Calculated properties

At the LDA level, polar orthorhombic HfO$_2$ (space group Pca2_1) with 6.25% of the cations replaced by Al and 6.25% by Ta ((001) film, biaxial strain ε = -2%, one Hf$_{28}$Al$_2$Ta$_2$O$_{64}$ quasirandom cell, lowest-lying unconstrained +P to −P path found, 32 f.u.) (remark: not checked against measurements; the path passes a structure below both polar states) shows a switching barrier of 37.0 meV per formula unit. According to r2SCAN, lithium- and niobium-codoped wurtzite GaN, with 4.17% and 4.17% of cation sites occupied, respectively (zero stress, one Ga$_{44}$Li$_2$Nb$_2$N$_{48}$ SQS supercell, coherent switching path through the planar layered-hexagonal structure) (remark: not checked against measurements) has a switching barrier of 389.4 meV per formula unit, an energy of the reversed state relative to the start, with the dopants left in place of 2.8 meV per formula unit and a spontaneous polarization (half the charge switched along c) of 131.6 μC/cm². At the r2SCAN level, polar orthorhombic ZrO$_2$ (space group Pca2_1) with 3.12% of the cations replaced by Mg and 3.12% by Mo (σ = 0, Zr$_{30}$MgMoO$_{64}$ SQS (one configuration), lowest path found for P reversal of 32 f.u., no constraint on the path) (remark: not checked against measurements) shows a switching barrier of 18.1 meV per formula unit. At the r2SCAN level, cerium-doped ZrO$_2$ in the polar Pca2_1 phase, Ce on 12.5% of cation sites ((001) epitaxial film, biaxial strain of +2%, alloy modelled by one Zr$_{28}$Ce$_4$O$_{64}$ SQS, spatially uniform switching where the spacer layers turn polar and the polar layers turn into spacers) (remark: not checked against measurements) shows a switching barrier of 9.9 meV per formula unit, an energy of the reversed state relative to the start, with the dopants left in place of 3.8 meV per formula unit and a spontaneous polarization (half the charge switched along c) of 37.0 μC/cm². According to r²SCAN+rVV10, polar Pca2₁ ZrO$_2$ with anion-site N at 3.12% and charge-compensating O vacancies at 1.56% of the O sites ((111) film at +2% biaxial strain, Zr32O61N2 cell, lowest unconstrained path found for polarization reversal in 32 formula units) (remark: not checked against measurements; its saddle is one of uniform reversal) has a switching barrier of 17.4 meV per formula unit. According to r2SCAN, polar orthorhombic ZrO$_2$ (space group Pca2_1) with 6.25% of the cations replaced by Ba and 12.5% by Nb (cell relaxed to zero stress, single Zr$_{26}$Nb$_4$Ba$_2$O$_{64}$ SQS, all units switched together via the tetragonal structure) (remark: not checked against measurements) has a switching barrier of 23.5 meV per formula unit, an energy of the reversed state relative to the start, with the dopants left in place of -22.2 meV per formula unit and a spontaneous polarization (half the charge switched along c) of 48.5 μC/cm². At the HSE06 on r²SCAN+rVV10 geometries level, Ca-doped polar orthorhombic Hf$_{0.5}$Zr$_{0.5}$O$_2$ (Pca2₁) with Ca on 6.25% of cation sites and charge-compensating vacancies on 3.12% of O sites (0% biaxially strained (001) film, disorder represented by a single Hf$_{15}$Zr$_{15}$Ca$_2$O$_{62}$ SQS, concerted polarization flip via Pbcm as the oxygens pass between cations from one side of their plane to the other) (remark: not checked against measurements) shows a switching barrier of 168.3 meV per formula unit. At the PBEsol level, zinc- and titanium-codoped wurtzite AlN, with 8.33% and 8.33% of cation sites occupied, respectively ((0001) film, biaxial strain ε = +1%, one Al$_{40}$Zn$_4$Ti$_4$N$_{48}$ quasirandom cell, lowest-lying unconstrained +P to −P path found, 48 f.u.) (remark: not checked against measurements) shows a switching barrier of 74.7 meV per formula unit. According to PBEsol, wurtzite ZnS with Ca on 4.17% of the cation sites (stress-free, one quasi-random Zn46Ca2S48 cell, uniform polarization reversal through the layered hexagonal structure) (remark: not checked against measurements) has a switching barrier of 310.0 meV per formula unit, an energy of the reversed state relative to the start, with the dopants left in place of 0.0 meV per formula unit and a spontaneous polarization (half the charge switched along c) of 63.2 μC/cm². At the r²SCAN+rVV10 level, Sr-doped polar orthorhombic Hf$_{0.5}$Zr$_{0.5}$O$_2$ (Pca2₁) with Sr on 3.12% of cation sites and charge-compensating vacancies on 1.56% of O sites ((111) epitaxial film, biaxial strain of -2%, alloy modelled by one Zr$_{16}$Hf$_{15}$SrO$_{63}$ SQS, spatially uniform switching where the spacer layers turn polar and the polar layers turn into spacers) (remark: not checked against measurements) shows a switching barrier of 48.3 meV per formula unit, an energy of the reversed state relative to the start, with the dopants left in place of 31.7 meV per formula unit, a spontaneous polarization (half the charge switched along c) of 51.5 μC/cm² and a spontaneous polarization (normal to the film) of 30.7 μC/cm². At the r²SCAN+rVV10 level, La-doped polar orthorhombic HfO$_2$ (Pca2₁) with La on 6.25% of cation sites and charge-compensating vacancies on 1.56% of O sites ((001) film, biaxial strain ε = -3%, one Hf$_{30}$La$_2$O$_{63}$ quasirandom cell, lowest-lying unconstrained +P to −P path found, 32 f.u.) (remark: not checked against measurements; the path passes a structure below both polar states) shows a switching barrier of 26.8 meV per formula unit. According to PBEsol, strontium- and titanium-codoped wurtzite AlN, with 12.5% and 12.5% of cation sites occupied, respectively (zero stress, one Al$_{36}$Sr$_6$Ti$_6$N$_{48}$ SQS supercell, coherent switching path through the planar layered-hexagonal structure) (remark: not checked against measurements) has a switching barrier of 174.3 meV per formula unit, an energy of the reversed state relative to the start, with the dopants left in place of -5.0 meV per formula unit and a spontaneous polarization (half the charge switched along c) of 122.0 μC/cm². According to LDA, polar orthorhombic ZrO$_2$ (space group Pca2_1) with 6.25% of the cations replaced by Ba and 6.25% by W (zero external stress, single Zr$_{28}$Ba$_2$W$_2$O$_{64}$ SQS cell, concerted ferroelectric switching by O migration across the cation layers via Pbcm) (remark: not checked against measurements) has a switching barrier of 103.2 meV per formula unit, an energy of the reversed state relative to the start, with the dopants left in place of 0.1 meV per formula unit and a spontaneous polarization (half the charge switched along c) of 70.0 μC/cm². At the r2SCAN level, wurtzite GaN with Sb on 16.7% of the cation sites (stress-free, one quasi-random Ga40Sb8N48 cell, lowest unconstrained path found for polarization reversal in 48 formula units) (remark: not checked against measurements; may not be the barrier out of the starting state; the saddle is unconfirmed) shows a switching barrier of 55.0 meV per formula unit. According to r²SCAN+rVV10, wurtzite AlN:Mg,Zr (12.5 cation% Mg, 12.5 cation% Zr, substituted only in every second basal plane) (stress: 0, cell: Al$_{36}$Mg$_6$Zr$_6$N$_{48}$, polarization reversal path: lowest found without constraints, formula units switched: 48) (remark: not checked against measurements) has a switching barrier of 76.0 meV per formula unit. At the LDA level, magnesium- and hafnium-codoped wurtzite GaN, with 16.7% and 16.7% of cation sites occupied, respectively ((0001) film, biaxial strain ε = +2%, one Ga$_{32}$Mg$_8$Hf$_8$N$_{48}$ quasirandom cell, lowest-lying unconstrained +P to −P path found, 48 f.u.) (remark: not checked against measurements) shows a switching barrier of 79.7 meV per formula unit. According to HSE06 on r²SCAN+rVV10 geometries, zinc- and zirconium-codoped wurtzite AlN, with 16.7% and 16.7% of cation sites occupied, respectively ((0001) film, biaxial strain ε = +1%, one Al$_{32}$Zn$_8$Zr$_8$N$_{48}$ quasirandom cell, lowest-lying unconstrained +P to −P path found, 48 f.u.) (remark: not checked against measurements) has a switching barrier of 65.7 meV per formula unit. At the HSE06 on r²SCAN+rVV10 geometries level, In-doped polar orthorhombic HfO$_2$ (Pca2₁) with In on 6.25% of cation sites and charge-compensating vacancies on 1.56% of O sites ((111) epitaxial film, biaxial strain of +2%, alloy modelled by one Hf$_{30}$In$_2$O$_{63}$ SQS, spatially uniform switching where the spacer layers turn polar and the polar layers turn into spacers) (remark: not checked against measurements; may be too low, as this method's own top may lie elsewhere; another path to the same state is lower) shows a switching barrier of 34.8 meV per formula unit. According to r²SCAN+rVV10, magnesium- and silicon-codoped wurtzite Al$_{0.75}$Sc$_{0.25}$N, with 4.17% and 4.17% of cation sites occupied, respectively (σ = 0, Al$_{32}$Sc$_{12}$Si$_2$Mg$_2$N$_{48}$ SQS (one configuration), lowest path found for P reversal of 48 f.u., no constraint on the path) (remark: not checked against measurements) has a switching barrier of 77.1 meV per formula unit. At the r²SCAN+rVV10 level, polar orthorhombic Hf$_{0.5}$Zr$_{0.5}$O$_2$ (space group Pca2_1) with 6.25% of the cations replaced by Al and 6.25% by Ta ((001) film, biaxial strain ε = 0%, one Hf$_{14}$Zr$_{14}$Al$_2$Ta$_2$O$_{64}$ quasirandom cell, lowest-lying unconstrained +P to −P path found, 32 f.u.) (remark: not checked against measurements) shows a switching barrier of 31.6 meV per formula unit. At the r2SCAN level, polar orthorhombic (Pca21) Hf0.5Zr0.5O2 with La on 6.25% of the cation sites and Ta on 6.25% of the cation sites ((001) film at 0% biaxial strain, one quasi-random Hf14Zr14La2Ta2O64 cell, lowest unconstrained path found for polarization reversal in 32 formula units) (remark: not checked against measurements; its saddle is one of uniform reversal) shows a switching barrier of 29.5 meV per formula unit. At the r²SCAN+rVV10 level, Lu-doped polar orthorhombic ZrO$_2$ (Pca2₁) with Lu on 6.25% of cation sites and charge-compensating vacancies on 1.56% of O sites (Zr$_{30}$Lu$_2$O$_{63}$ SQS (one configuration), (001) film strained biaxially by +2%, collective polarization reversal, o-t-o path) (remark: not checked against measurements; the tetragonal structure is no minimum here, so the path may pass by others) shows a switching barrier of 32.4 meV per formula unit, an energy of the reversed state relative to the start, with the dopants left in place of 7.7 meV per formula unit and a spontaneous polarization (half the charge switched along c) of 41.8 μC/cm². According to r²SCAN+rVV10, calcium- and tin-codoped wurtzite AlN, with 16.7% and 16.7% of cation sites occupied, respectively (σ = 0, Al$_{32}$Ca$_8$Sn$_8$N$_{48}$ SQS (one configuration), lowest path found for P reversal of 48 f.u., no constraint on the path) (remark: not checked against measurements) has a switching barrier of 62.6 meV per formula unit. At the r²SCAN+rVV10 level, Y-doped polar orthorhombic HfO$_2$ (Pca2₁) with Y on 6.25% of cation sites and charge-compensating vacancies on 1.56% of O sites (Hf$_{30}$Y$_2$O$_{63}$ SQS (one configuration), (001) film strained biaxially by -1%, collective polarization reversal, o-t-o path) (remark: not checked against measurements) shows a switching barrier of 69.7 meV per formula unit, an energy of the reversed state relative to the start, with the dopants left in place of 19.2 meV per formula unit and a spontaneous polarization (half the charge switched along c) of 51.8 μC/cm².